Computed values

| crystal | symmetry | case | theory | remark | lowest formation energy of an AB + BA antisite defect pair [eV] |
|---|---|---|---|---|---|
| iron gallium boride Fe6Ga2B | P4/mmm | elements: metals | r2SCAN | - | 0.41 |
| intermetallic Rh7In | Fm-3m | - | r2SCAN | - | 0.40 |
| NiSnS | P213 | - | r2SCAN | another defect is cheaper | 3.74 |
| intermetallic YRh2Sn | I4/mmm | - | r2SCAN | - | 1.52 |
| intermetallic ErPtIn | P-62m | - | r2SCAN | - | 1.64 |
| intermetallic SrMg2Cu2 | C2/m | - | r2SCAN | - | 1.05 |
| calcium zirconium manganese silicide CaZrMn4Si4 | P4/mmm | - | r2SCAN | - | 0.55 |
| LiCu2Si | Fm-3m | - | r2SCAN | - | 0.56 |
| ZnInAsTe | R3m | - | r2SCAN+rVV10 | - | 0.33 |
| silver zinc indium selenide AgZnInSe3 | I-42d | elements: metals | r2SCAN+rVV10 | - | 0.09 |
| intermetallic FeNiPt6 | P4/mmm | - | r2SCAN | - | -0.01 |
| Cu2GaBSe4 | I-4 | - | r2SCAN | - | 0.40 |
| CaNi2Al | P63/mmc | - | r2SCAN | - | 0.85 |
| indium vanadium oxide InVO4 | P-1 | elements: metals | HSE06 | - | 3.12 |
| manganese cobalt gallium germanide Mn4Co8Ga3Ge | R-3m | - | r2SCAN | - | -0.08 |
| iron germanide Fe3Ge | Pm-3m | elements: metals | r2SCAN | - | 1.81 |
| MgAl2GeN4 | Pmn21 | elements: metals | r2SCAN | - | 0.47 |
| intermetallic BaCaHg2 | Fm-3m | elements: metals | r2SCAN | - | -0.10 |
| intermetallic MgPdAl | Imma | - | r2SCAN | - | 0.62 |
| terbium lead telluride Tb2PbTe | I4_1/amd | - | r2SCAN | - | 0.31 |
| ruthenium germanide Ru3Ge | P4/mmm | elements: metals | PBEsol | - | -0.36 |
| calcium antimonide CaSb2 | P2_1/m | - | r2SCAN+rVV10 | - | 1.67 |
| scandium tin telluride Sc4SnTe4 | C2/m | elements: metals | r2SCAN+rVV10 | - | 0.75 |
| Sc4GeTe4 | C2/m | - | r2SCAN | - | 1.09 |
| Cu2ZnIn2S5 | Cm | - | r2SCAN+rVV10 | - | 0.02 |
| SnZnCu2Se2S2 | Fmm2 | - | r2SCAN | - | 0.16 |
| potassium cadmium arsenide KCdAs | P4/nmm | - | r2SCAN | - | 2.69 |
| intermetallic FePt2 | I4_1/amd | elements: metals | r2SCAN | - | 0.38 |
| Zr2Fe2Ge2C | C2/m | - | r2SCAN | - | 2.72 |
| In2SnTe | I-42d | - | r2SCAN | - | 0.48 |
| Fe5Pt3 | Cmmm | - | r2SCAN | - | 0.14 |
| intermetallic GdGa3 | P6_3/mmc | - | r2SCAN | - | 3.25 |